Simulation summary

| crystal | space group | case | method | frequency ω at which the normalized cumulative κL reaches 50% [1/cm] | frequency ω at which the normalized cumulative κL reaches 90% [1/cm] |
|---|---|---|---|---|---|
| Ca5Se4S | Immm | at 300 K | r2SCAN+rVV10 | 64 | 128 |
| aluminogermanate sodalite Na4Al3Ge3O12Cl | - | absolute temperature 600 K | r²SCAN | 38 | 100 |
| V4Al23 | P6_3/mmc | absolute temperature 600 K | r²SCAN | 78 | 192 |
| Na3Li3Cr2F12 | Ia-3d | at 300 K | r2SCAN+U | 47 | 433 |
| GaV2O5 | C2/c | absolute temperature 300 K | r2SCAN+U | 93 | 266 |
| Mg3Ni3MnO8 | R-3m | absolute temperature 600 K | r2SCAN+U | 94 | 303 |
| Bi2TiO5 | Cmc2_1 | absolute temperature 300 K | r²SCAN | 38 | 502 |
| AgMgZn2Se4 | I-42m | absolute temperature 300 K | r2SCAN+rVV10 | 30 | 93 |